Simulation summary

formula, space group, functional, result, lab value
orthorhombic MgCdZn4S4Se2, "C222, orthorhombic", DFT (PBE), harmonic average of the effective mass of holes over crystal directions 0.359 mₑ; mixing enthalpy with respect to I-4m2 MgZn2S2Se and I-4m2 CdZn2S2Se -0.018 meV atom⁻¹, -
zinc-blende CdSe, "F-43m, cubic", WC, harmonic average of the effective mass of holes over crystal directions 0.124 mₑ, CdSe (P63mc): hole mass = 0.6 m_e
trigonal In3Al3P3SbAs2, "P31m, trigonal", LAK, harmonic average of the effective mass of holes over crystal directions 0.243 mₑ, -
Y4In4AlGaN10, P2/m, vdW-DF-cx, harmonic average of the effective mass of holes over crystal directions 0.648 mₑ, -